Simulation summary

1. Ga$_4$SSe$_3$ [P6$_3$mc, #186]: G0W0@r2SCAN electron mass by G0W0, in the lightest direction 0.23 mₑ, electron mass by G0W0, in the heaviest direction 0.34 mₑ
2. Ca2CdP2 [Cmc21], start: r²SCAN, carriers: electrons: G0W0@r2SCAN electron mass by G0W0, in the lightest direction 0.19 mₑ, electron mass by G0W0, in the heaviest direction 0.24 mₑ, assured density-of-states mass of the electrons by G0W0 0.19 mₑ, complexity factor of the electrons by G0W0 0.9, assured complexity factor of the electrons by G0W0 0.9
3. In4Se3S [R3m], start: r²SCAN, carriers: electrons: G0W0@r2SCAN electron mass by G0W0, in the lightest direction 0.14 mₑ, electron mass by G0W0, in the heaviest direction 0.16 mₑ, assured density-of-states mass of the electrons by G0W0 0.15 mₑ, complexity factor of the electrons by G0W0 1, assured complexity factor of the electrons by G0W0 1
4. Ag$_2$HgS$_2$SnTe$_2$ [C2, #5], start: r²SCAN, carriers: electrons: G0W0@r2SCAN electron mass by G0W0, in the lightest direction 0.09 mₑ, electron mass by G0W0, in the heaviest direction 0.11 mₑ, assured density-of-states mass of the electrons by G0W0 0.09 mₑ, complexity factor of the electrons by G0W0 0.9, assured complexity factor of the electrons by G0W0 0.9
5. kesterite Ag$_2$SnTe$_4$Zn, start: HSE06, carriers: electrons: G0W0@HSE06 electron mass by G0W0, in the lightest direction 0.10 mₑ, electron mass by G0W0, in the heaviest direction 0.11 mₑ, assured density-of-states mass of the electrons by G0W0 0.10 mₑ, complexity factor of the electrons by G0W0 0.9, assured complexity factor of the electrons by G0W0 0.9
6. Bi$_2$O$_5$Ti [Cmc2$_1$, #36], start: r²SCAN, carriers: electrons: G0W0@r2SCAN electron mass by G0W0, in the lightest direction 0.37 mₑ, electron mass by G0W0, in the heaviest direction 1.26 mₑ, assured density-of-states mass of the electrons by G0W0 0.56 mₑ, complexity factor of the electrons by G0W0 1, assured complexity factor of the electrons by G0W0 1
7. Y2ScN3 [P-3m1], start: r²SCAN, carriers: electrons: G0W0@r2SCAN electron mass by G0W0, in the lightest direction 0.24 mₑ, electron mass by G0W0, in the heaviest direction 0.25 mₑ, density-of-states mass of the electrons by G0W0 0.67 mₑ, assured density-of-states mass of the electrons by G0W0 0.67 mₑ, complexity factor of the electrons by G0W0 4.6, assured complexity factor of the electrons by G0W0 4.6